Computed values

TlMgSbBr6 in No. 149, at 1 GPa by r2SCAN => hole conductivity effective mass (directional harmonic mean) 1.629 mₑ
Li2NbVS4 in P-6m2 by WC => hole conductivity effective mass (directional harmonic mean) 0.827 mₑ
Zn2SSe in No. 160, at 4.5 GPa by r2SCAN => hole conductivity effective mass (directional harmonic mean) 0.337 mₑ
LaCO in C2/m by PBEsol+SOC (remark: doubtful) => hole conductivity effective mass (directional harmonic mean) 2.144 mₑ